- Sr2Rh2GeSi in P4mm, neutral Sr vacancy (next to 4 Rh and 4 Si), 24-atom cell: HSE06 hybrid DFT near-Fermi-level density of states (DOS, window half-width ≈ 0.4 eV) 0.446 states/eV per atom
- tetragonal Hf₂IrNi₃Si₄ (hafnium iridium nickel silicide) in P-4m2, substitutional cobalt on the nickel site (CoNi) (8-fold site), sublattice concentration 1/12: r2SCAN meta-GGA near-Fermi-level density of states (DOS, window half-width ≈ 0.4 eV) 0.298 states/eV per atom